Computed values

c-diindium trioxide, N dopant on an O site (NO), charge +2, spin 1/2, about C1 symmetry, nucleus: In with 5 O at 2.09 to 2.19 Å, 3.45 Å from the atom with the most spin | HSE06 hybrid DFT | e²Qq/h of ¹¹⁵In 291 MHz | asymmetry of the EFG tensor 0.23 | spin density integrated over the atom's Voronoi cell 0.000 electrons | PAW-sphere s spin population of the atom -0.001 electrons | atomic d spin population ρ_d (PAW sphere) 0.001 electrons